When Mo8Ti (space group #12) is calculated with MACE-MPA-0 (machine-learned potential), the atomic volume is 16 Å³ per atom.